With DFT (r2SCAN), we obtain for Zr$_3$Co$_4$Ge$_2$Si$_2$ [Immm] a shear modulus of 110 GPa, a Young's modulus of 268 GPa, a Poisson ratio of 0.22, a density of 7.39 g/cm³, a hydrostatic bulk modulus of 162 GPa and a universal anisotropy index of 0.17. Calculations on C$_8$H$_8$Br$_2$ [P2$_1$/c] with r2SCAN+rVV10 yield a shear modulus of 6.9 GPa, a Young's modulus of 17.5 GPa, a Poisson ratio of 0.26, a density of 2.19 g/cm³, a hydrostatic bulk modulus of 12.2 GPa and a universal anisotropy index of 2.4. Calculations on intermetallic CaZr$_2$Ir$_2$ [I4/mmm] with DFT (r2SCAN) yield a shear modulus of 33.5 GPa, a Young's modulus of 92.3 GPa, a Poisson ratio of 0.38, a density of 8.99 g/cm³, a hydrostatic bulk modulus of 125 GPa and a universal anisotropy index of 0.45. With DFT (r2SCAN), we obtain for NaBaB$_9$O$_{15}$ [R3c] a shear modulus of 22.7 GPa, a Young's modulus of 59.0 GPa, a Poisson ratio of 0.30, a density of 2.66 g/cm³, a hydrostatic bulk modulus of 48.2 GPa and a universal anisotropy index of 2.5. Calculations on intermetallic YPdCuGa$_2$ [I-4m2] with DFT (r2SCAN) yield a shear modulus of 29.0 GPa, a Young's modulus of 79.9 GPa, a Poisson ratio of 0.38, a density of 7.49 g/cm³, a hydrostatic bulk modulus of 106 GPa and a universal anisotropy index of 0.59. Experiment gives NaMnPO4 (Pnma) a density of 3.47 g/cm³ (natrophilite, olivine type, calculated from X-ray cell). With r2SCAN+U, we obtain for maricite sodium manganese phosphate [Pnma] a shear modulus of 43.2 GPa, a Young's modulus of 112 GPa, a Poisson ratio of 0.30, a density of 3.59 g/cm³, a hydrostatic bulk modulus of 93.4 GPa and a universal anisotropy index of 0.49. Calculations on intermetallic Sc$_4$CoRu$_2$In [R-3m] with DFT (r2SCAN) yield a shear modulus of 42.5 GPa, a Young's modulus of 114 GPa, a Poisson ratio of 0.34, a density of 6.58 g/cm³, a hydrostatic bulk modulus of 115 GPa and a universal anisotropy index of 0.20. When K3B6O10Cl (R3m) is measured, the density is 2.428 g/cm³ (calculated from X-ray cell, X-ray diffraction). Calculations on KBOC [R3m] with DFT (r2SCAN) yield a shear modulus of 36.8 GPa, a Young's modulus of 90.9 GPa, a Poisson ratio of 0.23, a density of 2.42 g/cm³, a hydrostatic bulk modulus of 53.6 GPa and a universal anisotropy index of 1.7. With DFT (r2SCAN), we obtain for Mo12Ga2AlSi [Pmmm] a shear modulus of 133 GPa, a Young's modulus of 339 GPa, a Poisson ratio of 0.27, a density of 9.34 g/cm³, a hydrostatic bulk modulus of 247 GPa and a universal anisotropy index of 0.17. With DFT (r2SCAN), we obtain for intermetallic Sc$_4$Mg$_5$Ni$_2$ [P2/m] a shear modulus of 21.0 GPa, a Young's modulus of 55.4 GPa, a Poisson ratio of 0.32, a density of 2.98 g/cm³, a hydrostatic bulk modulus of 51.2 GPa and a universal anisotropy index of 1.7. Calculations on La2FePdN [P4/mmm] with DFT (r2SCAN) yield a shear modulus of 40.0 GPa, a Young's modulus of 105 GPa, a Poisson ratio of 0.31, a density of 7.44 g/cm³, a hydrostatic bulk modulus of 93.5 GPa and a universal anisotropy index of 1.1. Calculations on the barium lanthanum nickel oxide BaLaNiO$_4$ [I4mm] with r2SCAN+U yield a shear modulus of 65.4 GPa, a Young's modulus of 169 GPa, a Poisson ratio of 0.29, a density of 6.81 g/cm³, a hydrostatic bulk modulus of 133 GPa and a universal anisotropy index of 0.09. Calculations on intermetallic Th$_2$Al$_7$ [Pbam] with DFT (r2SCAN) yield a shear modulus of 60.3 GPa, a Young's modulus of 148 GPa, a Poisson ratio of 0.22, a density of 5.83 g/cm³, a hydrostatic bulk modulus of 89.3 GPa and a universal anisotropy index of 0.08. Calculations on SrLa5Sb6 [C2/m] with r2SCAN+rVV10 yield a shear modulus of 25.0 GPa, a Young's modulus of 64.7 GPa, a Poisson ratio of 0.30, a density of 5.95 g/cm³, a hydrostatic bulk modulus of 52.6 GPa and a universal anisotropy index of 2.4. Calculations on the gadolinium yttrium oxide GdYO$_2$ [R-3m] with DFT (r2SCAN) yield a shear modulus of 51.3 GPa, a Young's modulus of 133 GPa, a Poisson ratio of 0.30, a density of 6.33 g/cm³, a hydrostatic bulk modulus of 108 GPa and a universal anisotropy index of 0.47. With DFT (r2SCAN), we obtain for the iridium aluminum silicide IrAlSi [Pmn2$_1$] a shear modulus of 90.0 GPa, a Young's modulus of 235 GPa, a Poisson ratio of 0.31, a density of 9.55 g/cm³, a hydrostatic bulk modulus of 200 GPa and a universal anisotropy index of 0.35.